Computed values

Q: What does r²SCAN give for YbBeH4 [C2/c]?
A: The L* is 49, the redness (a*) is -5, the CIELAB b* is 8 and the colour coordinate C* (CIELAB) is 9.

Task: estimate the r2SCAN+rVV10 result for BaScTe3 [C2/m].
Answer: average net Bader charge per Ba atom 1.42 e, average net Bader charge per Sc atom 1.68 e and average net Bader charge per Te atom -1.03 e

Task: estimate the r2SCAN shifted to the HSE06 gap result for MgSc2HfO6 [R3].
Answer: optical absorption edge at 1 μm⁻¹ (direct transitions only) 6.45 eV, calculated blueshift of the absorption onset from the bandgap 0.07 eV, optical absorption edge at 10 μm⁻¹ (direct transitions only) 6.51 eV, optical absorption coefficient for vertical transitions at a wavelength of 589 nm 0.00 per μm and ideal solar cell efficiency η (thickness L = 0.5 μm, direct absorption) 0.0 %

Q: What does r2SCAN+rVV10 give for PaZrSe4 [C2/m]?
A: The formation energy from the elements is -1.53 eV atom⁻¹.